Relaxed structures from a DFT study of these cases:
- N on Si's site with added H near the interface of nitrided SiO2 on Si(001)
- N on Si's site near the interface of nitrided SiO2 on Si(001)

They can include metastable forms and reference structures, such as a clean host or a free molecule. Learned potentials proposed many of the starting structures, and made any amorphous part.

A periodic cell (H5N10O79Si168, charge +1), relaxed in HSE06:
262
Lattice="12.1738 0 0 0 12.1738 0 0.1774 0.0424 29.7856" pbc="T T T"
O 0.741 5.77 0.188
O 4.874 9.837 0.21
Si 10.701 11.742 0.349
Si 1.611 0.306 0.382
O 7.214 2.607 0.377
Si 8.764 3.063 0.594
Si 4.018 5.389 0.606
Si 10.756 7.899 0.628
Si 6.366 10.372 0.64
Si 5.778 1.921 0.697
O 1.282 3.421 0.697
Si 3.419 9.28 0.741
Si 8.483 7.003 0.767
Si 0.069 6.365 1.595
Si 9.793 1.27 1.763
Si 1.41 2.211 1.783
Si 10.936 9.896 1.835
Si 4.852 3.667 1.942
Si 8.615 4.981 1.934
Si 3.744 7.302 1.921
Si 7.335 8.652 1.948
Si 6.098 0.041 2.036
Si 2.416 10.946 1.977
Si 11.64 1.852 3.128
Si 10.56 5.486 3.139
Si 8.029 0.621 3.242
Si 6.735 4.339 3.23
Si 1.825 6.782 3.169
Si 3.077 2.972 3.288
Si 5.53 7.943 3.297
Si 9.163 9.3 3.273
Si 0.595 10.316 3.264
Si 4.228 11.648 3.326
Si 11.055 3.668 4.534
Si 2.435 4.896 4.508
Si 9.869 7.377 4.513
Si 0.034 0.037 4.551
Si 7.371 2.477 4.553
Si 6.139 6.119 4.628
Si 1.247 8.537 4.63
Si 4.854 9.787 4.636
Si 3.701 1.246 4.723
Si 8.572 11.034 4.69
Si 9.206 3.124 5.893
Si 0.64 4.326 5.922
Si 4.262 5.505 5.911
Si 8.019 6.743 5.887
Si 1.83 0.615 5.98
Si 5.576 1.865 5.978
Si 11.62 8.003 6.004
Si 3.027 9.183 6.023
Si 6.714 10.386 5.963
Si 10.439 11.61 5.98
Si 6.146 0.025 7.327
Si 9.757 1.256 7.272
Si 1.305 2.495 7.281
Si 4.909 3.696 7.294
Si 8.581 4.923 7.277
Si 0.053 6.14 7.3
Si 3.687 7.322 7.303
Si 7.37 8.542 7.273
Si 11.059 9.851 7.424
Si 2.395 11.016 7.428
Si 11.527 2.14 8.482
Si 6.742 4.309 8.637
Si 10.398 5.541 8.626
Si 5.543 7.916 8.633
Si 9.187 9.146 8.642
Si 7.983 0.618 8.667
Si 3.093 3.082 8.678
Si 1.867 6.746 8.669
Si 4.313 11.58 8.657
Si 0.608 10.554 8.973
Si 3.548 1.171 9.984
Si 7.309 2.445 9.968
Si 2.493 4.922 10.036
Si 6.152 6.119 10.03
Si 9.806 7.34 10.038
Si 4.959 9.745 10
Si 8.737 10.995 9.998
Si 10.988 3.749 10.055
Si 1.28 8.553 10.074
N 0.172 11.868 10.208
Si 1.596 0.39 11.192
Si 10.783 11.577 11.168
Si 5.443 1.801 11.288
Si 9.15 3.06 11.326
Si 6.833 10.354 11.317
Si 0.684 4.263 11.387
Si 4.33 5.522 11.409
Si 7.986 6.705 11.395
Si 11.636 7.898 11.421
Si 3.14 9.1 11.407
Si 9.958 1.203 12.505
Si 1.248 2.32 12.598
Si 6.103 12.158 12.608
Si 4.978 3.64 12.66
Si 8.592 4.856 12.742
Si 7.366 8.543 12.733
Si 11.057 9.78 12.716
Si 2.403 10.909 12.709
Si 12.223 6.059 12.771
Si 3.731 7.327 12.835
Si 8.045 0.602 13.745
Si 3.152 2.969 13.925
Si 11.65 1.796 14.028
Si 9.199 9.185 14.048
Si 4.27 11.536 13.989
Si 6.775 4.217 14.085
Si 10.418 5.397 14.13
Si 1.839 6.703 14.144
Si 5.591 7.953 14.184
Si 0.638 10.311 14.192
Si 3.766 1.195 15.335
Si 7.481 2.308 15.26
Si 2.526 4.774 15.308
Si 8.56 11.113 15.26
Si 9.804 7.296 15.35
Si 12.206 0.023 15.5
Si 11.057 3.543 15.477
Si 6.184 6.016 15.475
Si 4.957 9.856 15.515
Si 1.188 8.487 15.599
Si 5.802 1.256 16.517
Si 9.384 2.379 16.646
Si 6.641 11.195 16.631
Si 1.884 0.886 16.713
Si 0.899 3.833 16.685
Si 4.177 5.777 16.681
Si 7.94 6.966 16.701
Si 10.136 12.155 16.665
Si 3.196 8.857 16.792
Si 11.38 8.069 16.875
H 10.808 9.445 16.902
O 3.709 7.316 16.96
O 7.225 8.463 16.987
O 1.409 2.37 17.247
H 5.664 1.861 17.867
O 0.747 4.861 17.933
O 2.346 12.112 17.968
O 9.019 3.188 18.065
O 4.218 5.135 18.18
N 9.979 11.327 18.21
N 7.206 10.791 18.292
N 3.019 9.457 18.429
O 0.428 10.451 18.375
Si 7.044 9.091 18.489
Si 1.97 10.771 18.804
Si 8.42 6.675 19.001
O 5.576 8.748 19.026
Si 8.486 11.656 19.053
O 8.206 1.081 19.244
Si 11.193 7.457 19.23
Si 11.206 10.562 19.192
O 8.14 8.268 19.373
Si 8.388 2.683 19.476
Si 0.847 5.207 19.508
O 7.167 5.82 19.529
Si 4.08 8.722 19.605
Si 3.816 5.567 19.699
N 9.958 6.197 19.653
O 0.433 6.775 19.683
O 6.916 3.273 19.858
O 3.736 7.17 19.905
N 10.967 9.006 20.04
O 2.346 4.97 20.051
O 11.884 4.331 20.253
O 1.994 11.029 20.395
O 11.34 11.691 20.365
Si 6.556 4.713 20.526
O 4.957 4.901 20.635
O 8.765 11.14 20.566
Si 10.373 4.784 20.68
N 9.392 3.294 20.768
O 4.033 9.587 20.976
Si 10.082 11.671 21.387
Si 2.916 10.562 21.64
Si 10.723 9.018 21.779
O 7.32 4.977 21.933
O 9.814 0.896 22.042
O 10.505 5.319 22.223
O 9.415 8.198 22.246
Si 9.302 2.394 22.287
O 3.48 11.915 22.31
O 10.467 10.502 22.403
O 12.021 8.486 22.587
O 2.142 9.708 22.756
O 7.846 2.223 23.019
O 5.832 0.509 23.081
O 10.377 2.995 23.315
Si 7.033 5.641 23.379
Si 10.982 4.472 23.525
O 5.435 5.542 23.461
O 7.435 7.201 23.534
Si 4.302 0.304 23.569
O 0.413 4.43 23.636
Si 0.922 9.123 23.618
Si 8.731 8.167 23.724
Si 6.978 1.226 23.978
O 2.885 5.261 24.019
O 3.836 1.75 24.171
O 8.369 9.642 24.324
O 7.766 4.774 24.537
O 7.901 0.07 24.575
Si 4.367 5.437 24.637
O 1.38 7.933 24.607
O 0.355 10.3 24.559
Si 1.566 4.656 24.732
H 9.657 7.537 24.659
O 4.168 11.388 24.759
O 10.342 5.024 24.897
O 10.265 11.437 25.094
O 6.175 1.96 25.222
Si 8.71 10.992 25.166
Si 4.62 2.458 25.433
O 4.655 4.078 25.47
O 4.532 6.783 25.516
O 1.887 3.32 25.575
Si 8.95 4.644 25.64
Si 11.642 10.918 25.743
O 1.094 5.671 25.873
O 5.349 9.389 25.934
Si 0.868 7.239 25.974
Si 4.354 10.659 26.169
O 9.037 3.159 26.284
O 11.473 7.418 26.268
Si 5.247 7.859 26.491
O 0.313 12.058 26.509
O 2.974 10.018 26.744
O 8.348 10.787 26.73
O 8.691 5.665 26.844
N 3.781 2.067 26.916
O 6.716 7.366 26.868
O 11.25 9.868 26.9
Si 2.293 2.945 27.096
O 1.661 7.813 27.245
O 9.196 8.2 27.282
Si 10.792 8.403 27.343
O 4.838 11.762 27.273
O 10.797 1.532 27.517
Si 8.136 7.008 27.514
Si 9.386 2.291 27.613
O 1.162 2.015 27.737
Si 2.848 8.747 27.747
Si 12.233 0.86 27.773
H 7.268 1.357 27.784
O 4.259 7.941 27.774
N 8.231 1.068 27.887
Si 4.21 0.869 28.066
O 2.328 4.239 28.1
Si 8.441 11.567 28.144
O 11.313 8.117 28.834
O 9.518 3.331 28.871
O 9.864 11.355 28.919
O 2.953 0.448 29.005
O 5.344 1.495 29.041
O 7.96 6.775 29.092
O 7.312 10.868 29.074
H 5.11 5.646 29.242
O 2.564 9.188 29.264
N 0.21 0.13 29.365
Si 2.08 4.701 29.647

A periodic cell (H5N10O79Si168, net moment 1 μB), relaxed in HSE06:
262
Lattice="12.1738 0 0 0 12.1738 0 0.1774 0.0424 29.7856" pbc="T T T"
O 0.724 5.772 0.185
O 4.87 9.857 0.2
Si 1.609 0.317 0.391
O 7.211 2.614 0.366
Si 10.697 11.751 0.357
Si 8.76 3.072 0.6
Si 4.005 5.401 0.602
Si 10.751 7.91 0.634
Si 6.362 10.383 0.645
Si 5.775 1.932 0.7
O 1.277 3.419 0.687
Si 3.42 9.297 0.742
Si 8.479 7.017 0.771
Si 0.059 6.372 1.598
Si 9.789 1.279 1.768
Si 1.403 2.22 1.79
Si 10.934 9.907 1.842
Si 4.84 3.679 1.936
Si 8.609 4.993 1.934
Si 3.742 7.318 1.914
Si 6.095 0.052 2.039
Si 7.329 8.663 1.954
Si 2.413 10.955 1.983
Si 11.635 1.863 3.138
Si 10.555 5.493 3.144
Si 8.023 0.635 3.25
Si 6.72 4.351 3.22
Si 1.825 6.8 3.159
Si 3.07 2.985 3.292
Si 5.523 7.954 3.301
Si 9.159 9.313 3.279
Si 0.59 10.332 3.274
Si 4.224 11.662 3.331
Si 7.361 2.501 4.545
Si 11.049 3.681 4.542
Si 2.425 4.919 4.498
Si 9.867 7.389 4.516
Si 0.029 0.048 4.567
Si 6.135 6.128 4.629
Si 1.242 8.547 4.63
Si 4.848 9.798 4.641
Si 3.688 1.257 4.731
Si 8.576 11.048 4.699
Si 9.189 3.119 5.888
Si 0.655 4.328 5.916
Si 4.257 5.508 5.907
Si 8.017 6.747 5.889
Si 1.821 0.641 6.002
Si 5.573 1.874 5.974
Si 11.62 8.011 6.011
Si 3.021 9.191 6.029
Si 6.712 10.397 5.964
Si 10.43 11.639 6.003
Si 6.15 0.036 7.331
Si 9.78 1.311 7.275
Si 1.253 2.519 7.285
Si 4.9 3.697 7.297
Si 8.586 4.928 7.273
Si 0.043 6.138 7.295
Si 3.683 7.322 7.303
Si 7.37 8.551 7.271
Si 11.063 9.865 7.43
Si 2.386 11.022 7.436
Si 8.003 0.635 8.649
Si 11.562 2.031 8.573
Si 6.743 4.31 8.63
Si 10.391 5.561 8.641
Si 5.544 7.915 8.63
Si 9.183 9.168 8.642
Si 3.073 3.06 8.66
Si 1.868 6.716 8.664
Si 4.315 11.578 8.653
Si 0.621 10.513 8.998
Si 3.538 1.161 9.983
Si 7.315 2.446 9.963
Si 10.985 3.757 9.996
Si 2.49 4.894 10.032
Si 6.152 6.116 10.025
Si 9.799 7.362 10.025
Si 4.964 9.743 9.997
Si 8.746 11.015 9.994
Si 1.291 8.513 10.071
N 0.223 11.716 10.313
Si 1.606 0.347 11.21
Si 10.8 11.54 11.186
Si 5.443 1.794 11.276
Si 9.174 3.063 11.303
Si 6.843 10.353 11.31
Si 0.66 4.246 11.366
Si 4.328 5.51 11.399
Si 7.989 6.704 11.387
Si 11.633 7.888 11.418
Si 3.145 9.087 11.405
Si 9.969 1.195 12.484
Si 1.245 2.304 12.58
Si 6.109 12.155 12.603
Si 4.978 3.63 12.653
Si 8.596 4.846 12.728
Si 7.368 8.538 12.728
Si 11.051 9.756 12.732
Si 2.425 10.89 12.725
Si 12.225 6.043 12.759
Si 3.734 7.314 12.831
Si 8.058 0.597 13.732
Si 3.147 2.961 13.912
Si 11.653 1.786 14.018
Si 4.286 11.524 13.995
Si 6.779 4.21 14.074
Si 10.418 5.387 14.122
Si 1.838 6.693 14.136
Si 9.196 9.166 14.057
Si 5.594 7.945 14.179
Si 0.643 10.299 14.193
Si 7.486 2.3 15.249
Si 3.768 1.191 15.328
Si 2.527 4.766 15.302
Si 8.563 11.107 15.254
Si 9.802 7.277 15.355
Si 11.06 3.534 15.469
Si 6.185 6.005 15.469
Si 4.967 9.845 15.518
Si 12.21 12.19 15.494
Si 1.193 8.476 15.597
Si 5.806 1.251 16.508
Si 9.386 2.373 16.638
Si 6.645 11.19 16.628
Si 1.887 0.881 16.706
Si 0.9 3.825 16.679
Si 4.178 5.769 16.676
Si 7.938 6.952 16.701
Si 10.14 12.15 16.658
Si 3.202 8.848 16.788
Si 11.382 8.06 16.872
H 10.811 9.436 16.91
O 3.715 7.308 16.972
O 7.227 8.451 16.992
O 1.413 2.365 17.248
H 5.674 1.856 17.86
O 0.745 4.85 17.934
O 2.35 12.109 17.966
O 9.021 3.181 18.063
O 4.223 5.128 18.179
N 9.984 11.326 18.21
N 7.212 10.786 18.293
N 3.025 9.452 18.43
O 0.434 10.445 18.378
Si 7.049 9.086 18.488
Si 1.976 10.767 18.799
Si 8.422 6.67 18.998
O 5.584 8.746 19.037
Si 8.491 11.651 19.05
Si 11.196 7.453 19.223
Si 11.21 10.558 19.188
O 8.21 1.076 19.253
O 8.146 8.264 19.375
Si 8.391 2.678 19.473
Si 0.849 5.202 19.505
O 7.169 5.82 19.541
Si 4.084 8.718 19.603
Si 3.82 5.562 19.694
N 9.96 6.192 19.654
O 0.435 6.769 19.683
O 6.92 3.269 19.86
O 3.742 7.164 19.908
O 2.349 4.967 20.05
N 10.972 9.002 20.039
O 11.888 4.329 20.26
O 1.999 11.028 20.392
O 11.346 11.687 20.365
Si 6.557 4.708 20.528
O 4.957 4.894 20.636
O 8.769 11.135 20.566
Si 10.375 4.783 20.679
N 9.395 3.291 20.767
O 4.033 9.581 20.979
Si 10.086 11.667 21.384
Si 2.918 10.56 21.636
Si 10.727 9.016 21.777
O 7.316 4.968 21.939
O 9.819 0.893 22.042
O 10.502 5.317 22.224
O 9.419 8.198 22.247
Si 9.306 2.391 22.284
O 3.483 11.915 22.307
O 10.471 10.5 22.402
O 12.024 8.487 22.59
O 2.142 9.712 22.758
O 7.851 2.22 23.02
O 5.832 0.514 23.077
O 10.38 2.993 23.314
Si 7.032 5.642 23.381
Si 10.979 4.472 23.526
O 5.433 5.554 23.461
O 7.44 7.202 23.531
Si 4.302 0.306 23.566
O 0.411 4.434 23.638
Si 0.922 9.13 23.62
Si 8.735 8.167 23.725
Si 6.977 1.228 23.978
O 2.883 5.268 24.016
O 3.834 1.751 24.169
O 8.372 9.642 24.326
O 7.761 4.777 24.542
O 7.895 0.066 24.574
Si 4.365 5.443 24.635
O 1.38 7.942 24.612
O 0.353 10.309 24.555
Si 1.565 4.662 24.733
H 9.66 7.537 24.66
O 4.171 11.389 24.755
O 10.336 5.024 24.896
O 10.263 11.443 25.091
O 6.172 1.964 25.218
Si 8.71 10.994 25.17
Si 4.616 2.461 25.433
O 4.655 4.082 25.462
O 4.527 6.788 25.517
O 1.891 3.327 25.573
Si 8.946 4.645 25.645
Si 11.64 10.925 25.743
O 1.094 5.678 25.872
O 5.348 9.395 25.933
Si 0.868 7.246 25.978
Si 4.352 10.664 26.169
O 9.033 3.162 26.286
O 11.472 7.421 26.27
Si 5.245 7.865 26.491
O 0.31 12.062 26.511
O 2.972 10.02 26.737
O 8.35 10.792 26.732
O 8.688 5.67 26.846
N 3.779 2.074 26.915
O 6.714 7.367 26.86
O 11.247 9.869 26.892
Si 2.289 2.953 27.098
O 1.662 7.818 27.248
O 9.192 8.205 27.27
Si 10.789 8.407 27.344
O 4.831 11.77 27.27
O 10.793 1.535 27.51
Si 8.134 7.014 27.515
Si 9.383 2.295 27.619
O 1.155 2.022 27.726
Si 12.229 0.864 27.778
H 7.264 1.365 27.827
O 4.258 7.949 27.774
Si 2.847 8.756 27.75
N 8.229 1.071 27.888
Si 4.207 0.876 28.07
O 2.32 4.247 28.097
Si 8.442 11.571 28.15
O 11.305 8.126 28.834
O 9.516 3.336 28.872
O 9.868 11.359 28.915
O 2.947 0.461 29.004
O 5.346 1.5 29.037
O 7.956 6.792 29.091
O 7.312 10.873 29.074
H 5.088 5.649 29.228
O 2.564 9.205 29.261
N 0.207 0.139 29.367
Si 2.069 4.709 29.649

A periodic cell (H5N10O79Si168, charge -1), relaxed in HSE06:
262
Lattice="12.1738 0 0 0 12.1738 0 0.1774 0.0424 29.7856" pbc="T T T"
O 0.717 5.774 0.186
O 4.867 9.868 0.196
Si 1.606 0.325 0.401
O 7.207 2.618 0.36
Si 10.693 11.758 0.365
Si 8.755 3.077 0.607
Si 4 5.407 0.607
Si 10.749 7.919 0.643
Si 5.771 1.939 0.708
O 1.274 3.416 0.679
Si 3.419 9.306 0.749
Si 6.358 10.392 0.654
Si 8.476 7.026 0.779
Si 0.054 6.377 1.604
Si 9.785 1.286 1.775
Si 1.397 2.228 1.799
Si 10.932 9.916 1.849
Si 4.834 3.687 1.941
Si 8.604 5.001 1.938
Si 3.738 7.328 1.917
Si 6.09 0.06 2.049
Si 7.327 8.674 1.963
Si 2.41 10.962 1.99
Si 11.631 1.87 3.148
Si 10.551 5.5 3.147
Si 6.716 4.357 3.224
Si 1.822 6.807 3.163
Si 8.019 0.643 3.259
Si 3.065 2.994 3.299
Si 5.518 7.963 3.306
Si 9.156 9.327 3.29
Si 0.586 10.346 3.283
Si 4.216 11.675 3.343
Si 11.044 3.692 4.55
Si 2.414 4.926 4.504
Si 9.867 7.399 4.52
Si 0.026 0.058 4.584
Si 7.362 2.513 4.553
Si 6.131 6.135 4.631
Si 1.239 8.556 4.633
Si 4.844 9.807 4.648
Si 3.673 1.267 4.746
Si 8.583 11.064 4.714
Si 9.191 3.113 5.899
Si 0.654 4.32 5.927
Si 4.253 5.511 5.907
Si 8.014 6.754 5.89
Si 1.805 0.673 6.029
Si 5.569 1.881 5.974
Si 11.619 8.024 6.017
Si 3.015 9.201 6.036
Si 6.711 10.408 5.967
Si 10.423 11.677 6.031
Si 6.158 0.048 7.336
Si 9.851 1.369 7.322
Si 1.162 2.521 7.333
Si 4.887 3.698 7.302
Si 8.586 4.935 7.269
Si 12.209 6.141 7.29
Si 3.678 7.324 7.303
Si 7.371 8.56 7.271
Si 11.067 9.881 7.433
Si 2.377 11.032 7.442
Si 8.031 0.653 8.628
Si 3.045 3.043 8.638
Si 6.741 4.309 8.624
Si 10.387 5.565 8.644
Si 5.543 7.916 8.627
Si 9.185 9.18 8.642
Si 1.869 6.691 8.662
Si 4.317 11.58 8.651
Si 11.631 1.821 8.758
Si 0.632 10.476 9.013
Si 10.996 3.723 9.915
Si 3.527 1.158 9.977
Si 7.322 2.445 9.959
Si 2.487 4.869 10.028
Si 6.152 6.114 10.02
Si 9.798 7.369 10.017
Si 4.966 9.743 9.995
Si 8.754 11.032 9.986
Si 1.299 8.482 10.066
N 0.277 11.548 10.423
Si 1.61 0.324 11.21
Si 10.811 11.521 11.187
Si 5.441 1.791 11.262
Si 9.199 3.075 11.273
Si 0.632 4.234 11.336
Si 6.852 10.357 11.299
Si 4.325 5.502 11.389
Si 7.992 6.705 11.379
Si 11.633 7.883 11.415
Si 3.147 9.081 11.4
Si 9.979 1.194 12.455
Si 1.239 2.297 12.553
Si 4.978 3.624 12.643
Si 6.113 12.155 12.595
Si 8.6 4.84 12.71
Si 12.224 6.03 12.743
Si 7.371 8.538 12.72
Si 11.046 9.746 12.734
Si 2.438 10.885 12.726
Si 3.737 7.306 12.822
Si 8.07 0.598 13.712
Si 3.139 2.956 13.895
Si 11.654 1.781 14.002
Si 4.296 11.515 13.993
Si 6.783 4.205 14.059
Si 10.419 5.382 14.111
Si 1.835 6.686 14.123
Si 9.197 9.155 14.059
Si 5.597 7.94 14.169
Si 0.646 10.293 14.184
Si 7.49 2.296 15.235
Si 8.565 11.106 15.242
Si 3.769 1.188 15.315
Si 2.527 4.761 15.293
Si 9.8 7.266 15.353
Si 11.062 3.528 15.456
Si 6.186 5.998 15.458
Si 4.974 9.839 15.514
Si 12.213 12.186 15.482
Si 1.198 8.471 15.588
Si 5.808 1.25 16.495
Si 9.388 2.369 16.626
Si 6.648 11.189 16.618
Si 10.143 12.148 16.646
Si 1.889 0.878 16.693
Si 0.899 3.82 16.668
Si 4.179 5.765 16.666
Si 7.935 6.942 16.695
Si 3.206 8.843 16.78
Si 11.385 8.056 16.863
H 10.815 9.432 16.915
O 3.72 7.303 16.979
O 7.227 8.442 16.992
O 1.415 2.361 17.244
H 5.681 1.852 17.85
O 0.741 4.84 17.931
O 2.352 12.109 17.96
O 9.024 3.177 18.058
O 4.229 5.124 18.174
N 9.989 11.327 18.207
N 7.217 10.784 18.288
N 3.03 9.45 18.427
O 0.439 10.441 18.377
Si 7.054 9.085 18.483
Si 1.982 10.767 18.79
Si 8.423 6.668 18.991
O 5.591 8.748 19.045
Si 8.495 11.649 19.042
Si 11.198 7.451 19.213
Si 11.213 10.557 19.181
O 8.212 1.073 19.258
O 8.151 8.263 19.372
Si 8.394 2.676 19.466
Si 0.85 5.199 19.498
O 7.172 5.824 19.551
Si 4.087 8.716 19.598
Si 3.823 5.56 19.685
N 9.961 6.19 19.652
O 0.436 6.766 19.68
O 6.924 3.269 19.859
O 3.747 7.162 19.906
O 2.351 4.966 20.044
N 10.975 9 20.037
O 11.892 4.329 20.264
O 2.005 11.031 20.386
O 11.35 11.684 20.362
Si 6.558 4.707 20.527
O 4.957 4.891 20.633
O 8.772 11.134 20.561
Si 10.377 4.784 20.675
N 9.397 3.29 20.764
O 4.031 9.575 20.98
Si 10.088 11.666 21.377
Si 2.918 10.559 21.631
Si 10.728 9.016 21.77
O 7.312 4.961 21.943
O 9.822 0.891 22.039
O 10.5 5.316 22.223
O 9.42 8.2 22.246
Si 9.309 2.389 22.278
O 3.484 11.913 22.307
O 10.471 10.5 22.398
O 12.022 8.488 22.592
O 2.138 9.717 22.754
O 7.854 2.217 23.019
O 5.831 0.516 23.076
O 10.382 2.991 23.311
Si 7.031 5.642 23.381
Si 10.976 4.472 23.525
O 5.431 5.564 23.461
O 7.444 7.201 23.53
Si 4.302 0.305 23.566
O 0.408 4.437 23.64
Si 0.919 9.135 23.619
Si 8.739 8.169 23.724
Si 6.977 1.229 23.977
O 2.881 5.274 24.015
O 3.832 1.749 24.17
O 8.374 9.642 24.328
O 7.756 4.778 24.546
O 7.891 0.064 24.574
Si 4.363 5.448 24.636
O 1.378 7.95 24.614
O 0.352 10.317 24.553
Si 1.565 4.667 24.734
H 9.666 7.538 24.657
O 4.172 11.389 24.755
O 10.331 5.022 24.895
O 10.261 11.446 25.089
O 6.17 1.967 25.214
Si 8.709 10.995 25.173
Si 4.614 2.462 25.434
O 4.655 4.084 25.456
O 4.524 6.792 25.519
O 1.894 3.334 25.573
Si 8.942 4.646 25.649
Si 11.638 10.93 25.743
O 1.093 5.686 25.87
O 5.348 9.399 25.936
Si 0.867 7.253 25.981
Si 4.351 10.668 26.173
O 9.029 3.164 26.29
O 11.471 7.423 26.273
Si 5.244 7.869 26.495
O 0.306 12.066 26.512
O 2.97 10.022 26.735
O 8.351 10.796 26.735
O 8.686 5.674 26.846
N 3.778 2.079 26.916
O 6.713 7.369 26.857
O 11.247 9.87 26.888
Si 2.288 2.959 27.101
O 1.663 7.822 27.249
O 9.19 8.208 27.26
Si 10.786 8.411 27.348
O 4.826 11.777 27.27
O 10.789 1.538 27.505
Si 8.133 7.02 27.518
Si 9.379 2.297 27.625
O 1.149 2.028 27.718
Si 12.224 0.868 27.784
O 4.257 7.953 27.775
Si 2.846 8.761 27.756
N 8.225 1.073 27.892
H 7.26 1.373 27.874
Si 4.204 0.883 28.077
O 2.317 4.253 28.097
Si 8.441 11.574 28.157
O 11.297 8.131 28.836
O 9.512 3.34 28.874
O 9.87 11.361 28.914
O 2.94 0.473 29.003
O 5.347 1.506 29.038
O 7.956 6.805 29.092
O 7.309 10.878 29.076
H 5.076 5.652 29.226
O 2.563 9.215 29.262
N 0.204 0.147 29.369
Si 2.065 4.714 29.655
